Calculated properties

Within HSE06-D3(BJ)//r2SCAN+rVV10, the etch step (*Ge)2(*SiCl)SiCl + Cl(g) → (*Ge)(*SiCl)SiCl2 + *Ge• (Cl• breaking the Si-Ge back bond, from the Si side; Ge in place of two of the site's Si neighbours) on Si(100)-(2×1), with one Cl on each dimer atom (1.18 nm² cell) (remark: this method missed its lab check on barriers; its electronic state is in doubt; semilocal DFT tends to lower or remove radicals' barriers; the saddle covers only part of the step; the saddle may be that of another motion) is found to have an E_b,rev of 1.32 eV.
the reaction Pt(CH3)3(Cp)* → Pt(cyclo[CCHCHCHCH])(CH3)3* + H* on Si-terminated PtSi(011) (axes b < a < c) precovered with 5.7 Cl per nm² (1.58 nm² cell) was studied in optB88-vdW//rev-vdW-DF2 (remark: the same calculation in rev-vdW-DF2 missed its lab check on clean surfaces' barriers; the surface itself rearranges; the layer rearranges into a higher form than its reference, and a lower one may exist; it binds differently on the clean surface), where its difference in gas-referenced transition-state energy between the covered and clean surfaces (covered − clean) equals 0.93 eV.
An N atom (in C8H24N4Ta; bonded to 2 C and Ta, and to Ru of the surface; N-C 1.46 Å, N-Ta 2.32 Å, N-surface Ru 2.15 Å) of reacted Ta(NMe2)5 (split into C8H24N4Ta (on Ru) and C2H6N (on Ru)) on pristine ruthenium (0001) substrate (coverage 0.99 per nm²) was studied in PBEsol ΔSCF on r2SCAN+rVV10 geometries (remark: not checked against measurements; other products may be lower), where its core-level N 1s binding-energy shift (relative to N bonded to 2 C and Ta in gaseous Ta(NMe2)5, a mean over 5 such atoms, after adding the adsorbate-free surface's work function) equals 0.80 eV.
Within r2SCAN+rVV10, the band of the Si-O stretch of OH bonded to Si (the lower in wavenumber of 2 such; one mode per cell) at the reacting site after the step Zn-O-H* + HfCl4 → Zn-O-HfCl3* + HCl (earlier: ZnMe2 binds at O-H and loses Me as CH4, then H2O replaces the grafted group's Me with OH, releasing CH4) on α-cristobalite SiO2(101) surface with 4.9 single silanol groups per nm² (1.6 nm² cell) (remark: such values missed their lab check in r2SCAN+rVV10; the product may have lower forms) is found to have a harmonic frequency of 875 cm⁻¹ and a vibrational wavenumber in the harmonic approximation with hydrogen exchanged for deuterium of 874 cm⁻¹.
Na on Ga's site in wurtzite GaN in P63mc (charge -2, C3v symmetry, local vibrational mode: the 4th highest of 7, mostly of atoms other than the defect's Na, 2-fold degenerate) was studied in DFT (r2SCAN) (remark: may lie within the host's longitudinal optical band), where its KE(N)/KE(mode) for N at 2.19 Å from defect Na (maximum over 3 such atoms) equals 0.20, its KE(N)/KE(mode) for N at 2.19 Å from defect Na (2nd highest ratio of 3 such atoms) equals 0.20, its squared amplitude of the normalised mass-weighted eigenvector on one N atom at a distance of 2.20 Å from the defect Na equals 0.20 and its proportion of the vibrational mode's kinetic energy carried by an N neighbour 2.19 Å away from the Na of the defect (3rd greatest share of 3 such neighbours) equals 0.14.
The point defect Ga_Zr in monoclinic ZrO2 in P21/c (charge +1, spin 1, about C1 symmetry, nucleus: O with 3 Zr at 2.08 to 2.18 Å and 1 O at 2.32 Å, 5.13 Å from the atom with the most spin) was studied in hybrid DFT (HSE06) (remark: a lower, rearranged state exists), where its a_iso(¹⁷O) equals -20.4 MHz, its A_dip(¹⁷O) (A∥ = A_iso + 2A_dip) equals -19.9 MHz, its eQV_zz/h at the ¹⁷O nucleus equals -3.39 MHz, its η equals 0.33, its N↑ − N↓ in the atom's Voronoi cell equals 0.240 electrons and its PAW-sphere s spin population of the atom equals 0.007 electrons.
a freestanding (011)-oriented HfO2 thin film 8 cation layers thick, cut from the ferroelectric orthorhombic Pca2_1 phase (polar axis c, 1×2 cell, with 3 × (OH⁻ added on the positive face and H⁺ added on the negative face) per 74 Å² cell) was studied in PBEsol on r2SCAN+rVV10 geometries (remark: not checked against measurements; includes the effect of the field from its faces' net charge; the bare film is only metastable; it may have no barrier to the lower form; only metastable), where its adsorption energy ΔE_ads of H2O on the bare slab, normalized per pair of surface charges added (negative if stabilizing) equals -2.353 eV.
The Ge_C–Mg_C complex in cubic diamond (C) (net spin 0 μB at charge 0 and 1 μB at charge -1) was studied in HISS (remark: it has rearranged away from the named sites; such values missed their lab check), where its PL band width W(0 K) for hole capture by the -1 state equals 0.54 eV.